First-principles data

Compound; Case; Functional; Remark; Most stable charge state over the full E_F range of the a-InGaZnO4 bandgap [e]
C_O with added F near the a-HfO2/a-InGaZnO4 interface; 6.1 angstroms inside the InGaZnO4 (amorphous) from interface 1; DFT-HSE06; "one site in one model; shallow levels aren't counted; includes a wider rearrangement of the stack"; 5